Simulation summary

With ωB97X-D3(BJ), we obtain for gaseous MgCl(NMe2) (name: chloro(dimethylamido)magnesium) a stockholder (Hirshfeld) charge on Mg of 0.72 e, a stockholder (Hirshfeld) charge on Cl of -0.37 e and a Hirshfeld charge on the NMe2 ligand of -0.35 e. With LAK on r2SCAN geometries, we obtain for an In atom (neighbours O at 2.03, 2.07, 2.10, 2.22 and 2.35 Å; H at 2.42 Å; nearest metal Zn at 3.18 Å; 2.42 Å from the defect) at interstitial H (charge 0; as H on metal; nearest metals Zn at 1.6 Å, Zn at 1.9 Å, In at 2.4 Å, Zn at 3.1 Å and Zn at 3.2 Å) in amorphous In-Zn mixed oxide with a molar In-to-Zn ratio of 1:1 (remark: a learned potential made the glass; the structure isn't a minimum in HSE06; the isotropic part lacks core polarization; this form is never the stable one in HSE06) an isotropic ¹¹⁵In HFCC of -74.0 MHz, a principal value of A(¹¹⁵In) with the smallest magnitude of -71.0 MHz, a second-strongest principal hyperfine coupling to the indium-115 nucleus of -75.0 MHz and a ¹¹⁵In hyperfine coupling tensor principal component (largest in magnitude) of -77.0 MHz. With r2SCAN on HSE06 geometries, we obtain for a B_{i} center in zinc-blende SiGe (F-43m) (an ordered alloy, charge 0, spin 1/2, about Cs symmetry, nucleus: Ge with 1 B at 1.98 Å and 2 Si at 2.32 Å, with the most spin) (remark: this charge is never the stable one) an atomic spin population (Voronoi partitioning) of 0.426 electrons. With PBE0-D3(BJ)//ωB97X-D3(BJ), we obtain for gaseous VO⁺ (triplet, cation of: vanadium monoxide) (remark: the singlet is spin-contaminated, so the true gap is probably about twice this) a singlet–triplet splitting ΔEST (singlet minus triplet, no ZPE) of 0.37 eV.